When a neutral Pd vacancy in Ba2PtPdGa6 in R-3m (40-atom cell, from the pure elements) is calculated with PBEsol, the energy of formation is 1.5 eV.